Simulation summary

At the GGA-PBEsol level, Al substituting for Ge in Sr2ZrGeO6 (Fm-3m) (1 in 4) shows a ΔE_sub of -1.37 eV.
According to GGA-PBEsol, the point defect As(S) (next to 1 Cu, 1 Hf and 2 Sc) in orthorhombic ScCuHfS4 (Imma, orthorhombic) (on 1 of 16 sublattice sites) has a ΔE_sub of 2.62 eV.
According to HSE, Sb substituting for Ge in Ge2As2Te5 (P-3m1) (1 in 8) (remark: doubtful: it includes the strain energy of another functional's geometry) has a ΔE_sub of 0.53 eV.
According to MACE-MPA-0 (machine-learned potential), the point defect Sc(Nb) in trigonal Hf2NbC3 (P-3m1, trigonal) (on 1 of 4 sublattice sites) has a ΔE_sub of 0.01 eV.
At the OFR2 level, Mn substituting for Fe in SrRuFeO6 (P312) (1 in 6) (remark: doubtful: it includes the strain energy of another functional's geometry) shows a ΔE_sub of -1.67 eV.
According to BEEF-vdW, the point defect Sb(Sn) in hexagonal SrCaNi4Sn2 (P-6m2, hexagonal) (on 1 of 8 sublattice sites) (remark: doubtful: it includes the strain energy of another functional's geometry) has a ΔE_sub of -0.40 eV.
At the mBEEF level, the point defect Fe(Co) in tetragonal Co2HfSi2 (I4/mmm, tetragonal) (on 1 of 10 sublattice sites) (remark: doubtful: it includes the strain energy of another functional's geometry) shows a ΔE_sub of 0.43 eV.
At the rVV10 level, the point defect As(Te) (next to 3 Sc) in trigonal Sc2GeSb2Te7 (P-3m1, trigonal) (on 1 of 21 sublattice sites) (remark: doubtful) shows a ΔE_sub of 1.14 eV.
At the r²SCAN+SOC level, As substituting for In in PdIn (Pm-3m) (1 in 16) (remark: doubtful) shows a ΔE_sub of 0.96 eV.
At the r²SCAN level, Cd substituting for Ca in CaMg2Au2 (I4/mmm) (1 in 5) shows a ΔE_sub of 1.72 eV.
According to DFT-LDA, C substituting for O in α-SnO (P4/nmm) (1 in 16) has a ΔE_sub of 6.53 eV.
According to r²SCAN+SOC, the point defect Cu(Pt) (site 3 of 4) in tetragonal HfPt9Sn2 (P4/mmm, tetragonal) (on 1 of 36 sublattice sites) (remark: doubtful: it includes the strain energy of another functional's geometry) has a ΔE_sub of 0.26 eV.